Calculated properties

With r²SCAN, we obtain for the (10-12) surface of AlTi6O3 (space group P63/mmc) an E_vac − EF of 3.7 eV.
Calculations on Ir2Sn2Sb (10-11) (space group P63/mmc) with r²SCAN yield an E_vac − EF of 4.7 eV.
With r²SCAN, we obtain for Lu2ReAl3 (10-10) (space group P63/mmc) an E_vac − EF of 3.4 eV.
Calculations on the (30-1) surface of Y3C2 (space group C2/m) with r²SCAN yield an E_vac − EF of 3.1 eV.
Calculations on BaAu2Sn (10-12) (space group P63/mmc) with r²SCAN yield an E_vac − EF of 3.6 eV.
Calculations on the (110) surface of Ti2TaO6 (space group P42/mnm) with r²SCAN yield an E_vac − EF of 4.5 eV.
Calculations on the (001) surface of BaYPd4Ge2Si2 (space group P4/mmm) with r²SCAN yield an E_vac − EF of 1.5 eV.
Calculations on Mo2NiPt (100) (space group Pmma) (nonmagnetic calculation) with r²SCAN yield an E_vac − EF of 5.0 eV.
Calculations on the (311) surface of Ru2TiGe (space group Fm-3m) with r²SCAN yield an E_vac − EF of 3.6 eV.
With r²SCAN, we obtain for CoCuAl2 (011) (space group Cmme) (nonmagnetic calculation) an E_vac − EF of 4.7 eV.
With r²SCAN, we obtain for the (20-21) surface of WRu3 (space group P63/mmc) an E_vac − EF of 4.8 eV.
With r²SCAN, we obtain for the (121) surface of TaWMoAl (space group Pmmm) an E_vac − EF of 4.2 eV.
With r²SCAN, we obtain for the (103) surface of ThAl2 (space group I41/amd) an E_vac − EF of 4.1 eV.
Calculations on the (310) surface of ScHf6Zr3N12 (space group P2/m) with LDA yield an E_vac − EF of 3.0 eV.
With r²SCAN+rVV10, we obtain for Nb2Pt9B4 (001) (space group P4/mmm) an E_vac − EF of 4.9 eV.
Calculations on Ti2WAl (210) (space group Fm-3m) with r²SCAN yield an E_vac − EF of 4.0 eV.
Calculations on SrPtO3 (100) (space group Pnma) with r²SCAN yield an E_vac − EF of 5.8 eV.
With r²SCAN, we obtain for FeB-type ZrSi (001) an E_vac − EF of 3.5 eV.
With r²SCAN, we obtain for the (010) surface of BaCa2Sn3 (space group Cmcm) an E_vac − EF of 1.6 eV.
Calculations on CaBe2Te2 (10-14) (space group R-3m) with r²SCAN+rVV10 yield an E_vac − EF of 2.8 eV.
Calculations on ScMg2Rh3 (11-20) (space group P-3m1) with r²SCAN yield an E_vac − EF of 4.1 eV.
Calculations on LiMo3B8 (20-1) (space group C2/m) with r²SCAN yield an E_vac − EF of 4.4 eV.
Calculations on the (01-11) surface of Li2Rh3Sn (space group P-3m1) with r²SCAN+rVV10 yield an E_vac − EF of 4.0 eV.
Calculations on the (11-22) surface of CaNi4B (space group P6/mmm) (no spin) with GGA-PBEsol yield an E_vac − EF of 3.9 eV.